an adatom of Zn on free-standing monolayer 2H-MoS2 by r2SCAN+rVV10 (remark: not checked against measurements) → binding energy of the free neutral atom to the sheet (positive if bound) 0.19 eV
H adatom on free-standing monolayer BiOCl by HSE06 (remark: the same atoms are lower as another defect; not checked against measurements) → binding energy of the free neutral atom to the sheet (positive if bound) 0.01 eV
Si adatom on free-standing monolayer MoSi2N4 by HSE06 (remark: not checked against measurements) → binding energy of the free neutral atom to the sheet (positive if bound) 0.51 eV